Calculated properties

formula; system; method; remark; result
B substituting for Si at the ScSi(010)/Si(001) interface; 1.69·10¹⁴ at./cm²; r2SCAN; "another sort of site lies lower; a nearly equal site gives another shift; a lone dopant may differ; an idealized interface; this method failed its lab check"; E_rel (Si site, ScSi interior, main interface site = 0) 1.37 eV
tetragonal Ba2ZrO4 (001)/orthorhombic Nd2S3 (101) interface; -; r2SCAN+rVV10 with HSE06 band edges; 4f levels left out; "ΔEv (Ba2ZrO4 relative to Nd2S3) -1.07 eV; ΔEc (Ba2ZrO4 relative to Nd2S3) 2.11 eV"
C2/m Pt3Si(11-1) on P-3m1 HfS2(0001); -; r2SCAN+rVV10 with HSE06 band edges; this method failed a lab check: a barrier's change between two metals on one substrate; "Schottky barrier height for electrons 0.25 eV; Schottky barrier height for holes 1.59 eV"
cubic Pb (100) on monoclinic AlGa3N4 (010) [wurtzite (11-20)]; -; r2SCAN+rVV10; -; "smallest cross-interface atomic separation 2.43 Å; potential step due to the interface dipole -0.58 eV"
P-4m2 Ga2AsP(112) [zincblende (110)] on P-4m2 Si3Ge(112) [diamond structure (110)]; -; r2SCAN+rVV10 with dielectric-dependent hybrid r2SCAN band edges; not checked against measurements; "ΔEv (Ga2AsP relative to Si3Ge) -0.38 eV; ΔEc (Ga2AsP relative to Si3Ge) 0.66 eV"
Au2Pb/AlN (0001) metal-semiconductor junction; -; r2SCAN with HSE06 band edges; this method failed its lab check; "Schottky barrier height for electrons 2.05 eV; Schottky barrier height for holes 3.55 eV"
MgCu2/AlSb (001) metal-semiconductor junction; -; r2SCAN; -; interfacial energy γ 0.74 J/m^2
NiAs/AlGaAs2 (001) metal-semiconductor junction; -; r2SCAN; -; interfacial energy γ 1.00 J/m^2